When a (110)-oriented surface of GaCo4CuS8 (F-43m) (top layer CuCo2GaS4, then 2 S, from the bulk band edges) is calculated with DFT-r2SCAN, the ionisation energy is 5.65 eV. When a (100)-oriented surface of potassium tetrafluorocuprate(II) (K2CuF4) (Cmce) (top layer F, then K, from the bulk band edges) is calculated with DFT-HSE06, the ionisation energy is 6.05 eV. When a (0001)-oriented surface of Sr2H3I (P-3m1) (top layer a half-occupied layer of I, then Sr, from the bulk band edges) is calculated with DFT-HSE06, the ionisation energy is 5.24 eV. When MoO3 (Pnma) is measured, the ionisation energy is 9.5 eV. When a (010)-oriented surface of molybdic anhydride (MoO3) (Cmcm) (top layer O, then Mo, from the bulk band edges) is calculated with r2SCAN+rVV10, the ionisation energy is 8.34 eV. We ran DFT-r2SCAN on a (11-20)-oriented surface of NbCu3SeS3 (R3m) (top layer a half-occupied layer of Cu2S2, then CuNbSeS, from the bulk band edges) and found that its ionisation energy is 4.93 eV. When SnO2 (P42/mnm) is measured, the ionisation energy is 8.6 eV. We ran DFT-HSE06 on the (111) surface of pyrite-type SnO2 (Pa-3) (ending in 3 O over Sn4O2, from the bulk band edges) and found that its ionisation energy is 9.25 eV. We ran DFT-HSE06 on a (110)-oriented surface of δ-germanium disulphide (top layer a half-occupied layer of S, then GeS, from the bulk band edges) and found that its ionisation energy is 7.22 eV. We ran r2SCAN+U+rVV10 on the (103) surface of Ca3Fe2O5Cl2 (I4/mmm) (ending in half a plane of Ca over Cl, from the bulk band edges) and found that its ionisation energy is 5.39 eV. When a (10-12)-oriented surface of PdLaSbO6 (P-31c) (top layer 2 O, then 2 O and PdSb, from the bulk band edges) is calculated with DFT-HSE06, the ionisation energy is 7.94 eV. When a (001)-oriented surface of TiCaF5 (C2/c) (top layer a half-occupied layer of CaF, then F, from the bulk band edges) is calculated with r2SCAN+U, the ionisation energy is 5.91 eV. We ran r2SCAN+rVV10 on the (100) surface of Ba2AlS4 (P-1) (ending in S over AlS, from the bulk band edges) and found that its ionisation energy is 4.88 eV. When the (100) surface of SnB4S7 (Pmn21) (ending in half a plane of SnS over BS2, from the bulk band edges) is calculated with DFT-r2SCAN, the ionisation energy is 5.54 eV. We ran DFT-r2SCAN on the (10-10) surface of Ce3AlTiS7 (P63) (ending in S over S and Ce, from the bulk band edges) and found that its ionisation energy is 4.26 eV. When a (001)-oriented surface of ordered ZnTe0.2Se0.8 (I-4m2) (top layer a half-occupied layer of Zn, then Se, Zn and Te, from the bulk band edges) is calculated with DFT-HSE06, the ionisation energy is 5.67 eV. We ran DFT-r2SCAN on a (001)-oriented surface of layered perovskite TiLaKO4 (top layer K, then O, from the bulk band edges) and found that its ionisation energy is 3.96 eV. We ran DFT-r2SCAN on the (011) surface of CsHSi2O5 (Pnma) (ending in half a plane of H over O, from the bulk band edges) and found that its ionisation energy is 6.35 eV. We ran DFT-HSE06 on a (10-11)-oriented surface of terbium ferroborate (TbFe3(BO3)4) (R32) (top layer O, then O and B, from the bulk band edges) (remark: 4f levels left out) and found that its ionisation energy is 8.10 eV. We ran DFT-r2SCAN on a (111)-oriented surface of half-Heusler CoTiAs (top layer Ti, then Co, from the bulk band edges) and found that its ionisation energy is 4.13 eV. We ran DFT-r2SCAN on the (11-1) surface of Cd5ZnO6 (C2/m) (ending in O over 2 Cd, from the bulk band edges) and found that its ionisation energy is 5.31 eV. When a (10-11)-oriented surface of sodium lutetium sulfide (NaLuS2) (R-3m) (top layer a half-occupied layer of Na, then S, from the bulk band edges) is calculated with DFT-r2SCAN, the ionisation energy is 5.29 eV. We ran r2SCAN+U on the (023) surface of FeTi2O5 (Cmcm) (ending in O over O, O and O, from the bulk band edges) and found that its ionisation energy is 5.42 eV. When a (100)-oriented surface of half-Heusler NiScSb (F-43m) (top layer a half-occupied layer of Ni, then ScSb, from the bulk band edges) is calculated with DFT-HSE06, the ionisation energy is 3.74 eV. We ran DFT-r2SCAN on the (10-11) surface of InAlO3 (P63/mmc) (ending in half a plane of In over 2 O, from the bulk band edges) and found that its ionisation energy is 5.82 eV. We ran DFT-HSE06 on a (100)-oriented surface of BaBAsS4 (Pnma) (top layer S, then BAs, 2 S and S, from the bulk band edges) and found that its ionisation energy is 7.16 eV. When the (110) surface of Cd8Te7Se (F-43m) (ending in half a plane of Cd4Te4 over Cd4Te3Se, from the bulk band edges) is calculated with DFT-HSE06, the ionisation energy is 5.91 eV. When a (110)-oriented surface of chalcopyrite SnMgAs2 (I-42d) (top layer SnMgAs2, then SnMgAs2, from the bulk band edges) is calculated with DFT-HSE06, the ionisation energy is 5.48 eV. We ran DFT-HSE06 on a (001)-oriented surface of MgPSeS2 (C2/m) (top layer Se, then 2 S, from the bulk band edges) and found that its ionisation energy is 6.92 eV. We ran r2SCAN+rVV10 on the (110) surface of cubic BaCl2 (Fm-3m) (ending in half a plane of BaCl2 over BaCl2, from the bulk band edges) and found that its ionisation energy is 6.97 eV. When a (001)-oriented surface of TiMgN2 (I4_1/amd) (top layer N, then MgTi, from the bulk band edges) is calculated with DFT-HSE06, the ionisation energy is 4.82 eV. We ran DFT-HSE06 on the (010) surface of CoPSe (Pbca) (ending in Se over CoP, from the bulk band edges) and found that its ionisation energy is 5.86 eV. We ran DFT-r2SCAN on a (0001)-oriented surface of KCaBe2B2O6F (P-31c) (top layer KF, then Be, from the bulk band edges) and found that its ionisation energy is 4.67 eV. We ran r2SCAN+rVV10 on a (110)-oriented surface of SnFeAg2Se4 (Pmn2_1) (top layer FeSe, then Se, from the bulk band edges) and found that its ionisation energy is 5.16 eV.